According to r2SCAN meta-GGA, CsRbZnSe (F-43m) has a volume of 37 Å³ per atom.
At the r2SCAN meta-GGA level, Y2Co2RhSi (C2/m) shows a volume of 16 Å³ per atom.
According to r²SCAN+D3(BJ), CeNI (P4/nmm) has a volume of 25 Å³ per atom.
At the DFT (PBEsol) level, ordered Cs₀.₅Rb₀.₅Te (Pmc2₁) (remark: doubtful) shows a mean electronic relative permittivity of 6.375 and a long-wavelength refractive index (mean over directions) of 2.525.